Simulation summary

* single Sr adatom on a free-standing pristine 1T-ZrS2 monolayer: r2SCAN+rVV10 (remark: not checked against measurements; may not be converged; assumes that the spin changes freely) Eb for penetration through the sheet, from the landing site 5.57 eV
* one Sb atom on suspended single-layer 1H-MoSe2 with a vacancy cluster of one Mo plus three nearest-neighbour Se atoms, cut from the top face: RPBE on r2SCAN+rVV10 geometries (remark: not checked against measurements; leaving the opening costs more) crossing barrier from the upper face to the lower face, with the landed adatom as initial state 0.81 eV, penetration barrier from below, relative to the landing site 0.68 eV